Simulation summary

Compound & Symmetry & Case & Functional & Cubic-to-harmonic force ratio in percent at classical thermal displacements & Percentage contribution of four-phonon processes to the scattering of heat-carrying phonons & Wave-like tunneling share of κ$_L$ in percent \\
\hline
As2 Sr2 Zn1 & No. 72 & absolute temperature 600 K & r2SCAN+rVV10 & 28 & 11 & 18 \\
Zn2As2O7 & C2/c & at 300 K & r2SCAN meta-GGA & 16 & 23 & 22 \\